Computed values

## Y2Ag2SeS3 in Cm
HSE06 results
mean bond length at the S site for 5-fold coordination: 2.696 angstrom
mean bond length at the Se site for 5-fold coordination: 2.816 angstrom

## Sn2Ca4SeS7 in No. 6
HSE06 results
mean bond length at the S site for 5-fold coordination: 2.811 angstrom
mean bond length at the Se site for 5-fold coordination: 2.952 angstrom

## Zr3SeS in Cmcm
r²SCAN+D3(BJ) results
mean bond length at the S site for 5-fold coordination: 2.650 angstrom

## La2Ba2O2Se2S in No. 12
r²SCAN results
mean bond length at the S site for 5-fold coordination: 3.053 angstrom
mean bond length at the Se site for 5-fold coordination: 3.297 angstrom

## BiAg5Ba2Se2S4 in No. 12
r²SCAN results
mean bond length at the S site for 5-fold coordination: 2.812 angstrom
mean bond length at the Se site for 5-fold coordination: 2.853 angstrom